Compound & Space group & Functional & Result \\
\hline
Nb-Fe-Sn compound Nb6FeSn & Pm-3, cubic & r²SCAN & ħω_p 2.94 eV; root-mean-square Fermi velocity 2.54 ×10⁵ m/s; ρ0λ product 15.7 ×10⁻¹⁶ Ω m² \\
Ag-In-Ga compound AgIn2Ga & Amm2, orthorhombic & r²SCAN & ħω_p 8.09 eV; root-mean-square Fermi velocity 12.1 ×10⁵ m/s; ρ0λ product 9.59 ×10⁻¹⁶ Ω m²; minimum unscreened plasma frequency 7.44 eV; plasma frequency along the direction where it is highest 8.49 eV; resistivity scaling figure of merit ρλ for the best axis 8.81 ×10⁻¹⁶ Ω m² \\
platinum gallium germanide Pt3Ga2Ge & P21/m, monoclinic & r²SCAN & ħω_p 4.54 eV; root-mean-square Fermi velocity 7.27 ×10⁵ m/s; ρ0λ product 18.4 ×10⁻¹⁶ Ω m²; minimum unscreened plasma frequency 2.93 eV; plasma frequency along the direction where it is highest 6.17 eV; resistivity scaling figure of merit ρλ for the best axis 10.2 ×10⁻¹⁶ Ω m² \\
palladium silicide Pd4Si & Cmmm, orthorhombic & r²SCAN & ħω_p 5.38 eV; root-mean-square Fermi velocity 6.85 ×10⁵ m/s; ρ0λ product 12.1 ×10⁻¹⁶ Ω m²; minimum unscreened plasma frequency 4.62 eV; plasma frequency along the direction where it is highest 6.08 eV; resistivity scaling figure of merit ρλ for the best axis 10.0 ×10⁻¹⁶ Ω m² \\
Mn-Ru-Ga compound MnRu3Ga2 & Cmmm, orthorhombic & r²SCAN & ħω_p 4.31 eV; root-mean-square Fermi velocity 4.70 ×10⁵ m/s; ρ0λ product 13.9 ×10⁻¹⁶ Ω m²; minimum unscreened plasma frequency 3.17 eV; plasma frequency along the direction where it is highest 5.36 eV; resistivity scaling figure of merit ρλ for the best axis 8.89 ×10⁻¹⁶ Ω m² \\
Sr-Mg compound SrMg2 & Fd-3m, cubic & r²SCAN & ħω_p 4.43 eV; root-mean-square Fermi velocity 5.34 ×10⁵ m/s; ρ0λ product 15.3 ×10⁻¹⁶ Ω m² \\
Sr-Pd-Ga compound Sr2Pd2Ga & C2/c, monoclinic & r²SCAN & ħω_p 2.51 eV; root-mean-square Fermi velocity 5.06 ×10⁵ m/s; ρ0λ product 42.3 ×10⁻¹⁶ Ω m²; minimum unscreened plasma frequency 1.86 eV; plasma frequency along the direction where it is highest 3.40 eV; resistivity scaling figure of merit ρλ for the best axis 25.0 ×10⁻¹⁶ Ω m² \\
Ba2SrTcO6 & P21/c & r²SCAN & ħω_p 0.33 eV; root-mean-square Fermi velocity 0.73 ×10⁵ m/s; ρ0λ product 368 ×10⁻¹⁶ Ω m²; minimum unscreened plasma frequency 0.25 eV; plasma frequency along the direction where it is highest 0.37 eV; resistivity scaling figure of merit ρλ for the best axis 292 ×10⁻¹⁶ Ω m² \\
europium palladium germanide EuPd2Ge & Pnma, orthorhombic & r²SCAN & ħω_p 2.40 eV; root-mean-square Fermi velocity 2.21 ×10⁵ m/s; ρ0λ product 20.9 ×10⁻¹⁶ Ω m²; minimum unscreened plasma frequency 2.02 eV; plasma frequency along the direction where it is highest 2.90 eV; resistivity scaling figure of merit ρλ for the best axis 15.2 ×10⁻¹⁶ Ω m² \\
La2Ni2Ru & C2/c & r²SCAN & ħω_p 2.41 eV; root-mean-square Fermi velocity 2.25 ×10⁵ m/s; ρ0λ product 20.6 ×10⁻¹⁶ Ω m²; minimum unscreened plasma frequency 2.01 eV; plasma frequency along the direction where it is highest 2.99 eV; resistivity scaling figure of merit ρλ for the best axis 14.1 ×10⁻¹⁶ Ω m² \\
BaIrIn5 & P4/mmm & r²SCAN & ħω_p 4.38 eV; root-mean-square Fermi velocity 7.44 ×10⁵ m/s; ρ0λ product 19.8 ×10⁻¹⁶ Ω m²; minimum unscreened plasma frequency 3.75 eV; plasma frequency along the direction where it is highest 4.67 eV; resistivity scaling figure of merit ρλ for the best axis 17.4 ×10⁻¹⁶ Ω m² \\
Sc3InN2 & P63/mmc & r²SCAN & ħω_p 4.11 eV; root-mean-square Fermi velocity 5.34 ×10⁵ m/s; ρ0λ product 16.6 ×10⁻¹⁶ Ω m²; minimum unscreened plasma frequency 1.09 eV; plasma frequency along the direction where it is highest 4.98 eV; resistivity scaling figure of merit ρλ for the best axis 11.4 ×10⁻¹⁶ Ω m² \\